DFT results

Within LAK on r2SCAN geometries, a Zn atom (bonded to 4 O; 3.46 Å from the defect) at an O vacancy holding one H (charge +1; as H on metal; the missing O was bonded to 1 In, 2 Ga and 1 Zn; nearest metals Ga at 1.7 Å, In at 2.5 Å, Ga at 2.6 Å, Zn at 2.7 Å and Ga at 3.4 Å) in low-density non-crystalline InGaZnO4 (mass density 5.53 g/cm³) (remark: such values missed their lab check; a learned potential made the glass) is found to have a nuclear quadrupole coupling constant C_Q of ⁶⁷Zn of 28.3 MHz. A surface Al atom (bonded to 3 O, and to S of the adsorbate; 0.2 Å below the adsorbate-free surface's top heavy atom) beside intact adsorbed H2S on bare amorphous Al2O3 (coverage 0.90 per nm²) was studied in r2SCAN ΔSCF on r2SCAN+rVV10 geometries (remark: its lab check passed, but had no case like this; one small patch, and a learned potential made the glass; its calibration, in a metal, may not carry over; at best metastable, as a reacted form is lower), where its binding energy Eb of the aluminum 2p3/2 level with respect to the vacuum level of the surface without adsorbates (calibrated to one measured line) equals 79.45 eV. L12 TaIr3 (Pm-3m, No. 221) was studied in PBEsol (remark: not checked against measurements), where its Sharvin conductance per unit area through the (001) plane equals 0.597 ×10¹⁵ S/m², its Sharvin conductance per unit area through the (110) plane equals 0.566 ×10¹⁵ S/m², its Sharvin conductance per unit area through the (111) plane equals 0.578 ×10¹⁵ S/m² and its direction-averaged specific Sharvin conductance equals 0.580 ×10¹⁵ S/m². substitutional F at the O site in a-InGaZnO with In:Ga:Zn = 1:1:4 (O site, originally CN = 4 with r(Ga–O) = 1.84, 1.88 Å and r(Zn–O) = 2.02, 2.25 Å) was studied in HSE06 (relaxed in HSE06) (remark: a learned potential made the glass; not checked against measurements; one site in one model; includes a lasting rearrangement of the glass), where its reaction energy for filling the oxygen vacancy with ½F2 (charge state 0 → +1, Fermi level at the CBM, negative if favorable) equals -4.38 eV and its reaction energy for filling the oxygen vacancy with ½F2 (charge state +2 → +1, Fermi level at the CBM, negative if favorable) equals -4.69 eV.